With DFT (r2SCAN), we obtain for liberite (Li$_{2}$BeSiO$_{4}$) (remark: signs depend on the cell's orientation) a Pockels coefficient (r11) of 1.29 pm/V, a Pockels coefficient (r31) of -0.59 pm/V, a Pockels coefficient (r21) of -0.46 pm/V, a Pockels coefficient (r53) of -0.39 pm/V, a Pockels coefficient (r62) of -0.38 pm/V and a Pockels coefficient (r51) of -0.15 pm/V.
With DFT (r2SCAN), we obtain for Ag$_{2}$TiTeO$_{6}$ (space group R3) (remark: signs depend on the cell's orientation) a Pockels coefficient (r22) of -3.62 pm/V, a Pockels coefficient (r33) of 2.54 pm/V, a Pockels coefficient (r51) of 1.58 pm/V, a Pockels coefficient (r11) of 1.23 pm/V, a Pockels coefficient (r41) of -0.42 pm/V and a Pockels coefficient (r13) of -0.06 pm/V.
Calculations on ThPtSn (space group F-43m) with DFT (r2SCAN) (remark: signs depend on the cell's orientation) yield a Pockels coefficient (r41) of 1.37 pm/V.
Calculations on Zn$_{2}$InTaN$_{4}$ (space group Pmn2$_{1}$) with DFT (r2SCAN) (remark: signs depend on the cell's orientation) yield a Pockels coefficient (r33) of -1.61 pm/V, a Pockels coefficient (r51) of 1.52 pm/V, a Pockels coefficient (r13) of 1.48 pm/V, a Pockels coefficient (r23) of 1.12 pm/V and a Pockels coefficient (r42) of 1.10 pm/V.
Calculations on Na$_{2}$Ca$_{3}$Al$_{2}$F$_{14}$ (space group I2$_{1}$3) with DFT (r2SCAN) (remark: signs depend on the cell's orientation) yield a Pockels coefficient (r41) of 0.30 pm/V.
With r2SCAN and r2SCAN+rVV10, we obtain for Zr2Se3S (space group Pmn21) (remark: signs depend on the cell's orientation) a Pockels coefficient (r42) of 3.69 pm/V, a Pockels coefficient (r33) of -3.33 pm/V, a Pockels coefficient (r51) of 3.27 pm/V, a Pockels coefficient (r23) of -0.07 pm/V and a Pockels coefficient (r13) of -0.02 pm/V.
With DFT (r2SCAN), we obtain for BaSrZn2O2Se2 (space group P3m1) (remark: signs depend on the cell's orientation) a Pockels coefficient (r33) of -3.30 pm/V, a Pockels coefficient (r22) of 0.67 pm/V, a Pockels coefficient (r13) of -0.19 pm/V and a Pockels coefficient (r51) of -0.18 pm/V.
Calculations on Ag$_{3}$TaSe$_{2}$S$_{2}$ (space group Cmm2) with r2SCAN and r2SCAN+rVV10 (remark: signs depend on the cell's orientation) yield a Pockels coefficient (r33) of 0.70 pm/V, a Pockels coefficient (r51) of -0.52 pm/V, a Pockels coefficient (r23) of 0.30 pm/V, a Pockels coefficient (r13) of -0.26 pm/V and a Pockels coefficient (r42) of 0.13 pm/V.
Calculations on NaSbP$_{2}$S$_{6}$ (space group P2$_{1}$) with DFT (r2SCAN) (remark: signs depend on the cell's orientation) yield a Pockels coefficient (r22) of -12.0 pm/V, a Pockels coefficient (r12) of -8.91 pm/V, a Pockels coefficient (r61) of -4.97 pm/V, a Pockels coefficient (r52) of 4.52 pm/V, a Pockels coefficient (r41) of 2.51 pm/V and a Pockels coefficient (r43) of -1.98 pm/V.
With DFT (r2SCAN), we obtain for ZrTa(PO$_{4}$)$_{3}$ (space group R3c) (remark: signs depend on the cell's orientation) a Pockels coefficient (r33) of 1.14 pm/V, a Pockels coefficient (r22) of -0.40 pm/V, a Pockels coefficient (r13) of -0.15 pm/V and a Pockels coefficient (r51) of 0.07 pm/V.
With r2SCAN and r2SCAN+rVV10, we obtain for chalcopyrite MgSnAs2 (space group I-42d) (remark: signs depend on the cell's orientation) a Pockels coefficient (r63) of -3.92 pm/V and a Pockels coefficient (r41) of -3.66 pm/V.
With r2SCAN and r2SCAN+rVV10, we obtain for AgZn$_{2}$InTe$_{4}$ (space group I-42m) (remark: signs depend on the cell's orientation) a Pockels coefficient (r63) of -5.33 pm/V and a Pockels coefficient (r41) of -5.30 pm/V.
With DFT (r2SCAN), we obtain for 15R-ZnS (space group R3m) (remark: signs depend on the cell's orientation) a Pockels coefficient (r33) of -1.98 pm/V, a Pockels coefficient (r13) of 0.93 pm/V, a Pockels coefficient (r51) of 0.91 pm/V and a Pockels coefficient (r22) of -0.29 pm/V.
With DFT (r2SCAN), we obtain for Mg$_{2}$MoO$_{4}$(SeO$_{3}$) (space group P2$_{1}$) (remark: signs depend on the cell's orientation) a Pockels coefficient (r22) of 0.16 pm/V and a Pockels coefficient (r43) of -0.05 pm/V.
Calculations on GaAl3Sb4 (space group P-43m) with r2SCAN and r2SCAN+rVV10 (remark: signs depend on the cell's orientation) yield a Pockels coefficient (r41) of -2.73 pm/V.
Calculations on Zn$_{2}$(SeO$_{4}$)(TeO$_{3}$) (space group P2$_{1}$) with DFT (r2SCAN) (remark: signs depend on the cell's orientation) yield a Pockels coefficient (r12) of 0.78 pm/V and a Pockels coefficient (r63) of -0.04 pm/V.